First-principles data

crystal, symmetry, case, theory, remark, bulk elastic modulus [GPa], measured
MgSnN2, P3m1, -, PBEsol, -, 123, -
3C-Ag, -, -, PBEsol, -, 119, "bulk modulus 104 GPa (fcc, 293 K, adiabatic)"
monoclinic calcium cadmium bromide (CaCdBr4), C2/m, in the unit cell of CaCdCl4, PBE+D3(BJ), -, 48, -
hexagonal vanadium niobium carbide (VNbC2), P-6m2, -, MACE-MPA-0 (machine-learned potential), -, 316, -
SnZrO3, Pm-3m, at 5 GPa, BLYP, -, 168, -
trigonal ZnSiN2, P3m1, -, PBEsol, -, 182, -
Zr2Ti2VN5, R-3m, -, SevenNet-0 (machine-learned potential), -, 224, -
tetragonal Ag-Cu-Ga compound AgCu2Ga, P4/mmm, -, MACE-MPA-0 (machine-learned potential), doubtful: it relaxed to a cell whose proportions differ from the given one's by over 8%, 103, -
monoclinic tantalum niobium phosphide (Ta2Nb3P5), C2/m, -, SevenNet-l3i5 (machine-learned potential), -, 145, -
tetragonal copper zinc zirconium sulfide (Cu2ZnZrS4), I-4, -, PBE, -, 72, -
trigonal beryllium zinc sulfide (BeZn3S4), P3m1, -, SevenNet-0 (machine-learned potential), -, 72, -
rhombohedral Hg7Se2Te5, R3m, -, PET-OMat-S (machine-learned potential), -, 34, -
tetragonal Al5P4As, I-4, -, PET-OMAD-S (machine-learned potential), -, 79, -
wurtzite InAs, -, -, PBE, -, 49, "InAs (zincblende, F-43m): bulk modulus 60 GPa"
half-Heusler ScPtSb, -, -, LDA, -, 134, -
cubic Sn, Fm-3m, -, PET-OMat-S (machine-learned potential), -, 47, Sn (I41/amd): bulk modulus 53 GPa